(AsF$_{5}$)$_{15}$(PF$_{5}$) in P$\bar{6}$m2
functional: rev-vdW-DF2
net moment: 0.00 μB/atom

RbY$_{2}$Th$_{6}$Al$_{14}$Te$_{2}$ in R$\bar{3}$m
functional: r²SCAN
net moment: 0.00 μB/atom

B5C2N5 in Cc
functional: r2SCAN+rVV10
energy of formation: -1.14 eV/atom

ordered TiGe$_{0.5}$Si$_{1.5}$ in C2, (130) face
functional: r²SCAN
remark: on the TiGeSi side of (130), with the saddle 0.61 eV below the gas
barrier to splitting gaseous H2O in r2SCAN: 0.00 eV

Sc$_{3}$C$_{2}$ in C2/m, (40$\bar{1}$) face
functional: r²SCAN
work function: 3.17 eV

ZnGa2SiAs4 in I-42m, (101) surface
functional: r²SCAN
surface energy: 0.94 J/m2

W$_{3}$TeS$_{5}$ in P321
functional: r2SCAN+rVV10
energy of formation: -0.76 eV/atom

Pd$_{4}$Al in I4/m
functional: r²SCAN
volume: 14.6 Å³/atom